First-principles data

## zirconium disilicide (ZrSi2) [#63], Cl on Si's site near Si on Zr's site
DFT-r2SCAN results
remark: another form has nearly the same energy
distance from the Cl defect atom to the nearest Si site of the perfect lattice: 0.20 Å

## HfSi2 [Cmcm], Cl on Si's site near Si on Hf's site
DFT-r2SCAN results
distance from the Cl defect atom to the nearest Si site of the perfect lattice: 0.48 Å